First-principles data

| formula | case | method | remark | result |
|---|---|---|---|---|
| reaction Cu(hfac)(cod)* → Cu(CF3C(O)CC(CF3)O)(cod)* + H* on Al-terminated θ-CuAl2(001) precovered with 1.6 CH3CH(CH2)CH3 per nm² | 1.83 nm² cell, cod: 1,5-cyclooctadiene, hfac: hexafluoroacetylacetonate | rev-vdW-DF2 | the layer has a lower arrangement that the search missed; the layer rearranges into a lower form than its reference | d(C–H) at the transition state for the bond being cleaved 1.78 Å; imaginary frequency of the transition state (magnitude, rigid slab) 947 1/cm; net Bader charge on the adsorbate in the activated complex -3.60 e; ΔE_ZPE‡ for the forward reaction -0.24 eV |
| reaction Rh(C2H4)2(Cp)* → Rh(cyclo[CCHCHCHCH])(C2H4)2* + H* on Rh(211) precovered with 11.2 H per nm² | A = 1.78 nm² | rev-vdW-DF2 | - | d(C–H) at the transition state for the bond being cleaved 1.64 Å; imaginary frequency of the transition state (magnitude, rigid slab) 737 1/cm; net Bader charge on the adsorbate in the activated complex -0.17 e; ΔE_ZPE‡ for the forward reaction -0.14 eV |
| the reaction cyclo[CCHCHCH(O)CHCH]* → cyclo[CCCHCH(O)CHCH]* + H* on Ir(100) | - | rev-vdW-DF2 | - | d(C–H) at the transition state for the bond being cleaved 1.55 Å; imaginary frequency of the transition state (magnitude, rigid slab) 843 1/cm; net Bader charge on the adsorbate in the activated complex -0.75 e; ΔE_ZPE‡ for the forward reaction -0.15 eV |
| reaction Ru(C6H6)(chd)* → Ru(cyclo[CCHCHCHCHCH])(chd)* + H* on Al-terminated RuAl(100) precovered with 22.3 Ru per nm² | 1.61 nm² cell, chd: 1,3-cyclohexadiene | rev-vdW-DF2 | the barrier may be far too high, as the path may not begin at the reactant's lowest pose; the program warned about an electronic state; the search may have missed a lower arrangement of the layer; a lower path, on which other bonds change too, may exist; the barrier may be too low, as DFT didn't follow the whole path | d(C–H) at the transition state for the bond being cleaved 1.55 Å; imaginary frequency of the transition state (magnitude, rigid slab) 760 1/cm; net Bader charge on the adsorbate in the activated complex -0.70 e; ΔE_ZPE‡ for the forward reaction -0.06 eV |
| loss of one H atom from adsorbed CH3CH2OH to the Ru(0001) surface, leaving CH2CH2OH* and H*, at a CH2CHCHCH2 precoverage of 2.0 per nm² | A = 1.02 nm² | rev-vdW-DF2 | - | d(C–H) at the transition state for the bond being cleaved 1.50 Å; imaginary frequency of the transition state (magnitude, rigid slab) 951 1/cm; net Bader charge on the adsorbate in the activated complex -0.20 e; ΔE_ZPE‡ for the forward reaction -0.15 eV |
| the reaction CH3OH* → CH2OH* + H* on Mo(110) precovered with 1.1 PhMe per nm² | 1.75 nm² cell | rev-vdW-DF2 | - | d(C–H) at the transition state for the bond being cleaved 1.47 Å; imaginary frequency of the transition state (magnitude, rigid slab) 1082 1/cm; net Bader charge on the adsorbate in the activated complex -0.41 e; ΔE_ZPE‡ for the forward reaction -0.17 eV |
| CH3C(O)CHCHCHCH* + O* → CH2C(O)CHCHCHCH* + OH* step on the (111) surface of Pt | - | rev-vdW-DF2 | the barrier may be too low, as DFT didn't follow the whole path | d(C–H) at the transition state for the bond being cleaved 1.55 Å; TS H···O distance (bond formation) 1.12 Å; imaginary frequency of the transition state (magnitude, rigid slab) 465 1/cm; net Bader charge on the adsorbate in the activated complex -0.84 e; ΔE_ZPE‡ for the forward reaction -0.14 eV |
| reaction cyclo[C(CH3)CH2CH2CH2CH]* → cyclo[C(CH3)CH2CH2CHCH]* + H* on Al-terminated D023-ZrAl3(110) | - | rev-vdW-DF2 | - | d(C–H) at the transition state for the bond being cleaved 1.53 Å; imaginary frequency of the transition state (magnitude, rigid slab) 1050 1/cm; net Bader charge on the adsorbate in the activated complex -1.41 e; ΔE_ZPE‡ for the forward reaction -0.17 eV |